Computed values

ordered Mg<sub>0.25</sub>Cd<sub>0.75</sub>O [P-43m], uniaxial strain ∥ [110]: -1.5% by TPSS → calculated band gap E<sub>g</sub> 0.49 eV